Relaxed structures from a DFT study of interstitial Al at the perfect screw dislocation in Si (Fd-3m)

They can include metastable forms and reference structures, such as a clean host or a free molecule. Learned potentials proposed many of the starting structures, and made any amorphous part.

The defect in the dipole's cell (AlSi576, net moment 1 μB), relaxed in r2SCAN:
577
Lattice="20.3435 -18.8596 1.9249 19.8426 18.8596 -1.9245 0 0 15.3992" pbc="T T T"
Si 28.888 9.813 -0.96
Si 13.281 8.972 -0.693
Si 26.654 9.071 -0.734
Si 13.275 6.614 -0.629
Si 15.501 9.776 -0.553
Si 24.411 13.01 -0.578
Si 17.76 5.876 -0.463
Si 24.433 5.928 -0.538
Si 19.978 6.683 -0.454
Si 19.972 9.039 -0.496
Si 22.193 9.844 -0.539
Si 15.502 12.134 -0.518
Si 22.189 12.203 -0.486
Si 17.721 12.935 -0.444
Si 17.786 3.522 -0.324
Si 17.701 15.29 -0.309
Si 19.913 16.106 -0.29
Si 13.566 -0.454 0.046
Si 15.729 0.362 -0.031
Si 39.06 0.388 0.013
Si 19.852 18.458 -0.042
Si 5.6 0.443 0.08
Si 24.648 -3.49 0.391
Si 13.5 -2.813 0.357
Si 5.487 2.788 0.357
Si 34.498 3.454 0.391
Si 26.875 -2.681 0.527
Si 32.261 2.627 0.526
Si 11.316 -3.704 0.641
Si 7.717 3.514 0.606
Si 11.304 -6.023 0.715
Si 7.71 5.889 0.7
Si 29.143 -6.648 0.837
Si 30.012 6.657 0.835
Si 30.018 9.018 0.914
Si 9.053 -6.688 1.04
Si 9.924 6.66 1.046
Si 9.924 9.025 0.966
Si 31.346 -5.84 1.175
Si 27.767 3.613 1.198
Si 27.77 5.953 1.156
Si 12.156 9.78 1.18
Si 25.542 9.853 1.233
Si 31.327 -3.435 1.273
Si 12.2 2.678 1.346
Si 14.407 5.843 1.339
Si 25.543 12.216 1.297
Si 6.764 -2.665 1.375
Al 30.091 0.193 1.352
Si 16.628 6.646 1.435
Si 23.319 6.707 1.399
Si 16.624 9.003 1.386
Si 23.316 9.065 1.369
Si 18.845 9.806 1.428
Si 14.377 12.925 1.391
Si 4.546 -3.486 1.497
Si 33.581 -2.774 1.533
Si 25.566 2.794 1.517
Si 14.421 3.485 1.487
Si 21.099 5.904 1.477
Si 18.84 12.161 1.473
Si 21.057 12.968 1.462
Si 10.283 -0.551 1.601
Si 18.91 2.735 1.634
Si 21.122 3.548 1.608
Si 21.031 15.322 1.603
Si 33.503 -0.432 1.845
Si 23.374 -0.376 1.913
Si 2.199 0.419 1.905
Si 12.401 0.354 1.88
Si 18.977 0.385 1.903
Si 25.557 0.445 1.851
Si 35.727 0.364 1.941
Si 16.773 -0.433 1.953
Si 6.679 -0.339 2.025
Si 19.157 -16.12 2.182
Si 21.369 -15.303 2.201
Si 21.279 -3.536 2.206
Si 16.827 -2.786 2.183
Si 21.348 -12.948 2.33
Si 19.086 -6.701 2.335
Si 21.305 -5.892 2.346
Si 14.615 -3.592 2.287
Si 23.493 -2.72 2.255
Si 35.653 2.708 2.264
Si 4.361 3.578 2.282
Si 16.872 -12.228 2.372
Si 23.567 -12.142 2.405
Si 16.87 -9.867 2.42
Si 23.567 -9.783 2.438
Si 19.092 -9.059 2.378
Si 14.628 -5.947 2.417
Si 14.645 -13.037 2.461
Si 25.793 -6.612 2.512
Si 10.152 -2.775 2.509
Si 12.41 -9.097 2.618
Si 25.787 -8.971 2.575
Si 12.413 -6.747 2.627
Si 28.048 -3.459 2.592
Si 31.136 3.467 2.572
Si 28.031 -5.836 2.703
Si 8.811 2.869 2.652
Si 31.139 5.839 2.693
Si 8.71 0.563 2.929
Si 28.891 9.821 2.894
Si 7.933 -5.869 3.032
Si 11.056 5.852 3.038
Si 32.501 -6.722 3.092
Si 28.892 2.829 3.092
Si 26.661 6.705 3.132
Si 13.277 8.997 3.15
Si 26.661 9.065 3.128
Si 7.945 -3.499 3.152
Si 11.058 3.486 3.178
Si 13.281 6.636 3.219
Si 30.242 -2.697 3.275
Si 24.436 5.929 3.32
Si 15.502 9.783 3.292
Si 22.189 9.839 3.308
Si 15.498 12.14 3.324
Si 24.407 13.001 3.26
Si 34.709 -3.577 3.449
Si 28.77 0.507 3.364
Si 24.452 3.574 3.445
Si 17.752 5.869 3.383
Si 19.971 6.677 3.391
Si 19.967 9.034 3.351
Si 22.186 12.196 3.36
Si 17.718 12.941 3.404
Si 3.397 -2.717 3.479
Si 15.559 2.697 3.47
Si 17.775 3.513 3.52
Si 17.7 15.296 3.539
Si 36.926 -2.781 3.555
Si 22.24 2.767 3.553
Si 19.911 16.109 3.562
Si 3.246 -0.376 3.817
Si 20.1 -0.403 3.848
Si 26.678 -0.383 3.811
Si 36.897 -0.43 3.806
Si 15.599 0.355 3.826
Si 22.292 0.416 3.817
Si 39.098 0.387 3.844
Si 19.853 18.459 3.832
Si 13.374 -0.461 3.928
Si 5.409 0.438 3.894
Si 32.486 0.363 3.906
Si 22.495 -16.091 4.099
Si 18.028 -15.342 4.138
Si 17.947 -3.571 4.122
Si 20.158 -2.755 4.1
Si 24.622 -3.501 4.249
Si 13.486 -2.805 4.205
Si 5.473 2.796 4.207
Si 18.006 -12.987 4.275
Si 24.687 -12.928 4.332
Si 20.225 -12.179 4.264
Si 20.217 -9.823 4.305
Si 22.439 -9.02 4.348
Si 15.751 -6.731 4.329
Si 22.43 -6.663 4.297
Si 17.969 -5.927 4.254
Si 34.523 3.488 4.254
Si 13.53 -12.253 4.434
Si 15.752 -9.089 4.361
Si 24.651 -5.858 4.396
Si 26.843 -2.703 4.391
Si 32.302 2.685 4.402
Si 26.91 -12.145 4.503
Si 13.533 -9.897 4.497
Si 26.91 -9.79 4.516
Si 11.255 -3.529 4.455
Si 30.428 -0.572 4.481
Si 7.657 3.687 4.492
Si 11.263 -5.905 4.551
Si 7.668 6.005 4.566
Si 29.149 -6.678 4.69
Si 30.011 6.646 4.688
Si 29.139 -9.037 4.761
Si 9.929 9.025 4.817
Si 30.016 9.011 4.761
Si 9.049 -6.673 4.897
Si 9.92 6.668 4.891
Si 31.404 -6.02 5.016
Si 27.786 5.901 5.027
Si 31.422 -3.701 5.099
Si 27.79 3.534 5.114
Si 12.165 9.758 5.057
Si 25.529 9.869 5.074
Si 25.529 12.224 5.146
Si 6.771 -2.696 5.196
Si 12.208 2.649 5.223
Si 14.403 5.834 5.186
Si 23.31 6.709 5.248
Si 16.623 9 5.232
Si 23.309 9.066 5.218
Si 4.55 -3.502 5.335
Si 14.427 3.471 5.339
Si 21.092 5.907 5.325
Si 16.626 6.642 5.283
Si 18.845 9.807 5.275
Si 18.841 12.164 5.319
Si 14.389 12.909 5.25
Si 21.061 12.973 5.309
Si 33.604 -2.805 5.391
Si 8.688 0.533 5.45
Si 25.566 2.781 5.377
Si 18.901 2.737 5.478
Si 21.112 3.552 5.455
Si 21.04 15.329 5.45
Si 6.569 -0.372 5.73
Si 33.679 -0.447 5.726
Si 18.965 0.385 5.723
Si 25.608 0.435 5.714
Si 16.775 -0.435 5.752
Si 23.405 -0.376 5.778
Si 2.21 0.418 5.804
Si 35.845 0.362 5.785
Si 12.294 0.323 5.872
Si 19.165 -16.123 6.024
Si 21.376 -15.312 6.045
Si 16.82 -2.786 6.022
Si 14.611 -3.596 6.131
Si 21.276 -3.534 6.062
Si 23.488 -2.719 6.116
Si 35.68 2.703 6.11
Si 4.359 3.575 6.138
Si 21.353 -12.957 6.178
Si 16.882 -12.213 6.224
Si 19.096 -9.052 6.231
Si 19.087 -6.697 6.189
Si 21.305 -5.89 6.199
Si 14.661 -13.016 6.323
Si 23.571 -12.154 6.255
Si 16.875 -9.856 6.273
Si 23.563 -9.799 6.287
Si 14.628 -5.951 6.257
Si 12.404 -9.094 6.441
Si 25.79 -9.018 6.42
Si 12.405 -6.736 6.428
Si 25.783 -6.658 6.358
Si 28.012 -3.521 6.427
Si 8.819 2.755 6.359
Si 31.125 3.471 6.437
Si 10.161 -2.884 6.501
Si 28.012 -5.883 6.551
Si 31.134 5.843 6.552
Si 28.887 9.815 6.738
Si 10.262 -0.578 6.778
Si 7.916 -5.865 6.888
Si 30.451 -0.641 6.888
Si 11.039 5.846 6.883
Si 26.64 6.737 6.95
Si 32.519 -6.756 6.988
Si 7.914 -3.499 7.029
Si 30.271 -2.952 6.977
Si 28.907 2.748 7.038
Si 11.026 3.478 7.001
Si 13.285 8.958 7.007
Si 26.649 9.083 6.959
Si 13.277 6.606 7.071
Si 15.504 9.768 7.145
Si 24.407 13.016 7.114
Si 17.756 5.878 7.233
Si 24.428 5.93 7.164
Si 19.973 6.686 7.242
Si 19.968 9.042 7.202
Si 22.189 9.847 7.158
Si 15.507 12.124 7.178
Si 22.186 12.205 7.212
Si 34.726 -3.595 7.305
Si 3.413 -2.715 7.321
Si 15.572 2.708 7.327
Si 24.44 3.574 7.294
Si 17.723 12.932 7.256
Si 36.934 -2.786 7.413
Si 22.226 2.769 7.398
Si 17.782 3.524 7.372
Si 17.705 15.287 7.393
Si 19.914 16.105 7.411
Si 22.252 0.417 7.649
Si 13.563 -0.453 7.742
Si 3.373 -0.373 7.682
Si 20.055 -0.403 7.69
Si 26.652 -0.384 7.713
Si 36.909 -0.438 7.684
Si 32.47 0.314 7.652
Si 15.725 0.365 7.663
Si 39.088 0.388 7.708
Si 19.851 18.456 7.667
Si 5.597 0.442 7.781
Si 20.144 -2.754 7.949
Si 22.491 -16.089 7.958
Si 18.045 -15.337 7.985
Si 17.934 -3.566 7.971
Si 28.767 0.537 7.986
Si 18.014 -12.984 8.122
Si 20.232 -12.179 8.111
Si 22.432 -6.665 8.146
Si 17.96 -5.923 8.104
Si 24.631 -3.509 8.094
Si 13.5 -2.812 8.055
Si 5.484 2.786 8.057
Si 34.532 3.471 8.092
Si 24.689 -12.93 8.192
Si 20.221 -9.824 8.153
Si 15.749 -9.084 8.213
Si 22.441 -9.021 8.196
Si 15.742 -6.727 8.181
Si 24.654 -5.866 8.24
Si 26.852 -2.706 8.24
Si 32.314 2.649 8.22
Si 13.524 -12.234 8.286
Si 13.521 -9.869 8.346
Si 11.316 -3.703 8.34
Si 7.715 3.509 8.306
Si 26.903 -12.132 8.402
Si 26.906 -9.783 8.395
Si 11.304 -6.022 8.414
Si 7.708 5.882 8.402
Si 29.149 -6.687 8.541
Si 30.012 6.67 8.537
Si 29.143 -9.046 8.617
Si 30.019 9.029 8.614
Si 9.053 -6.686 8.738
Si 9.923 6.648 8.749
Si 9.925 9.01 8.671
Si 31.387 -5.978 8.879
Si 27.748 3.682 8.906
Si 27.757 6.006 8.85
Si 12.165 9.738 8.897
Si 25.532 9.874 8.921
Si 31.399 -3.635 8.957
Si 12.2 2.679 9.047
Si 14.405 5.846 9.045
Si 25.538 12.23 8.99
Si 6.762 -2.664 9.075
Si 16.628 6.645 9.136
Si 23.31 6.713 9.096
Si 16.624 9.001 9.089
Si 23.311 9.071 9.066
Si 18.844 9.806 9.13
Si 14.387 12.896 9.096
Si 4.542 -3.482 9.194
Si 33.603 -2.819 9.234
Si 25.562 2.793 9.219
Si 14.42 3.488 9.19
Si 21.091 5.909 9.175
Si 18.838 12.161 9.176
Si 21.056 12.969 9.163
Si 10.283 -0.549 9.299
Si 18.901 2.738 9.332
Si 21.111 3.554 9.306
Si 21.029 15.322 9.307
Si 33.583 -0.468 9.544
Si 25.499 0.434 9.549
Si 23.328 -0.379 9.615
Si 2.198 0.417 9.611
Si 12.402 0.355 9.579
Si 18.957 0.387 9.601
Si 35.774 0.356 9.623
Si 16.759 -0.432 9.65
Si 6.677 -0.339 9.726
Si 19.166 -16.12 9.879
Si 21.374 -15.303 9.9
Si 21.271 -3.539 9.906
Si 16.824 -2.785 9.883
Si 21.349 -12.949 10.03
Si 19.085 -6.7 10.035
Si 21.303 -5.893 10.046
Si 14.613 -3.59 9.987
Si 23.48 -2.721 9.953
Si 35.673 2.702 9.961
Si 4.36 3.576 9.984
Si 16.884 -12.219 10.071
Si 23.566 -12.147 10.105
Si 16.874 -9.861 10.121
Si 23.563 -9.79 10.137
Si 19.096 -9.056 10.078
Si 14.628 -5.945 10.117
Si 14.661 -13.025 10.162
Si 25.786 -6.631 10.21
Si 10.153 -2.773 10.208
Si 31.159 3.491 10.248
Si 12.411 -9.092 10.318
Si 25.783 -8.985 10.275
Si 12.414 -6.743 10.326
Si 28.033 -3.505 10.271
Si 28.023 -5.871 10.397
Si 8.811 2.869 10.354
Si 31.153 5.855 10.389
Si 28.781 0.578 10.466
Si 8.71 0.562 10.63
Si 28.89 9.832 10.592
Si 7.933 -5.865 10.73
Si 28.908 2.884 10.746
Si 11.056 5.85 10.743
Si 32.521 -6.779 10.817
Si 30.274 -2.852 10.838
Si 26.635 6.763 10.809
Si 26.649 9.106 10.818
Si 7.946 -3.497 10.851
Si 11.058 3.484 10.881
Si 13.281 6.633 10.934
Si 13.277 8.994 10.875
Si 24.428 5.938 11.014
Si 15.504 9.778 11.001
Si 22.188 9.84 11.009
Si 15.5 12.133 11.036
Si 24.407 13.001 10.962
Si 24.439 3.581 11.137
Si 17.751 5.87 11.085
Si 19.97 6.679 11.093
Si 19.967 9.035 11.053
Si 22.186 12.197 11.061
Si 17.718 12.939 11.111
Si 34.719 -3.611 11.151
Si 3.396 -2.718 11.181
Si 15.558 2.698 11.172
Si 22.228 2.774 11.248
Si 17.773 3.514 11.223
Si 17.694 15.295 11.248
Si 36.926 -2.79 11.26
Si 19.906 16.108 11.267
Si 26.768 -0.33 11.43
Si 3.245 -0.377 11.523
Si 20.075 -0.403 11.545
Si 36.881 -0.438 11.521
Si 15.597 0.357 11.53
Si 22.254 0.423 11.509
Si 32.552 0.356 11.532
Si 19.842 18.458 11.541
Si 30.452 -0.617 11.55
Si 13.374 -0.459 11.63
Si 5.409 0.438 11.598
Si 39.086 0.382 11.555
Si 22.494 -16.093 11.802
Si 18.042 -15.342 11.837
Si 17.945 -3.57 11.823
Si 20.155 -2.753 11.801
Si 24.637 -3.481 11.934
Si 13.487 -2.803 11.906
Si 5.473 2.797 11.909
Si 34.532 3.485 11.944
Si 18.012 -12.986 11.975
Si 24.686 -12.93 12.034
Si 20.23 -12.177 11.965
Si 20.221 -9.82 12.005
Si 22.443 -9.014 12.048
Si 15.753 -6.727 12.029
Si 22.437 -6.655 11.996
Si 17.97 -5.924 11.954
Si 13.541 -12.24 12.131
Si 15.757 -9.083 12.061
Si 24.659 -5.845 12.09
Si 26.858 -2.659 12.051
Si 32.315 2.677 12.069
Si 26.908 -12.149 12.205
Si 13.539 -9.887 12.197
Si 26.908 -9.795 12.217
Si 11.256 -3.526 12.155
Si 7.657 3.688 12.193
Si 11.264 -5.9 12.25
Si 7.669 6.008 12.267
Si 29.142 -6.688 12.389
Si 30.017 6.661 12.377
Si 29.137 -9.045 12.463
Si 9.927 9.033 12.522
Si 30.02 9.021 12.457
Si 9.049 -6.666 12.596
Si 9.92 6.673 12.594
Si 31.396 -6.029 12.71
Si 27.76 3.632 12.71
Si 27.771 5.969 12.678
Si 31.401 -3.712 12.77
Si 12.153 9.791 12.771
Si 25.529 9.87 12.783
Si 6.773 -2.696 12.896
Si 12.21 2.648 12.925
Si 14.406 5.83 12.894
Si 23.311 6.711 12.948
Si 16.625 9 12.939
Si 23.31 9.067 12.918
Si 25.53 12.224 12.851
Si 4.551 -3.502 13.037
Si 14.429 3.468 13.045
Si 21.093 5.907 13.026
Si 16.628 6.641 12.989
Si 18.847 9.806 12.979
Si 18.844 12.163 13.023
Si 14.38 12.917 12.955
Si 21.063 12.972 13.011
Si 33.587 -2.837 13.074
Si 25.57 2.796 13.057
Si 8.69 0.533 13.151
Si 18.902 2.737 13.18
Si 21.112 3.553 13.156
Si 21.041 15.328 13.151
Si 25.616 0.441 13.339
Si 33.611 -0.492 13.422
Si 6.572 -0.371 13.431
Si 23.406 -0.365 13.435
Si 18.965 0.386 13.43
Si 16.775 -0.434 13.456
Si 35.787 0.346 13.497
Si 2.203 0.417 13.509
Si 12.295 0.323 13.576
Si 19.163 -16.126 13.73
Si 21.375 -15.314 13.749
Si 16.822 -2.785 13.724
Si 14.612 -3.594 13.832
Si 21.287 -3.528 13.758
Si 23.501 -2.706 13.804
Si 35.661 2.691 13.812
Si 4.359 3.578 13.839
Si 21.352 -12.957 13.88
Si 16.885 -12.212 13.923
Si 19.099 -9.049 13.931
Si 19.091 -6.693 13.889
Si 21.311 -5.884 13.898
Si 30.311 -0.586 13.939
Si 14.664 -13.016 14.019
Si 23.571 -12.152 13.956
Si 16.878 -9.855 13.973
Si 23.564 -9.796 13.987
Si 14.63 -5.948 13.957
Si 12.407 -9.086 14.139
Si 25.79 -9.011 14.118
Si 12.407 -6.73 14.128
Si 25.783 -6.649 14.053
Si 27.996 -3.498 14.087
Si 8.82 2.756 14.059
Si 31.15 3.487 14.102
Si 28.007 -5.863 14.239
Si 10.162 -2.884 14.202
Si 31.143 5.853 14.24
Si 10.263 -0.578 14.481
Si 7.917 -5.864 14.59
Si 30.226 -2.835 14.576
Si 28.888 2.903 14.589
Si 11.039 5.849 14.583
Si 32.495 -6.707 14.708
Si 7.915 -3.499 14.73
Si 11.027 3.481 14.702
Si 26.651 6.72 14.655
Si 28.654 0.641 14.905
Si 34.704 -3.589 15.009
Si 3.415 -2.718 15.023
Si 15.577 2.703 15.029
Si 24.447 3.573 14.985
Si 36.916 -2.783 15.118
Si 22.235 2.768 15.096
Si 32.272 0.278 15.333
Si 22.285 0.416 15.34
Si 3.377 -0.375 15.381
Si 20.078 -0.401 15.389
Si 26.632 -0.369 15.355
Si 36.869 -0.434 15.397
Si 20.154 -2.751 15.647
Si 22.491 -16.089 15.662
Si 18.031 -15.346 15.687
Si 17.942 -3.564 15.67
Si 18.008 -12.99 15.823
Si 20.227 -12.18 15.811
Si 22.438 -6.657 15.846
Si 17.964 -5.92 15.803
Si 24.691 -12.925 15.893
Si 20.221 -9.823 15.854
Si 15.752 -9.08 15.912
Si 22.443 -9.015 15.896
Si 15.745 -6.724 15.88
Si 24.662 -5.851 15.937
Si 13.528 -12.226 15.981
Si 13.525 -9.863 16.044
Si 26.906 -12.12 16.102
Si 26.909 -9.768 16.094
Si 29.145 -9.017 16.316
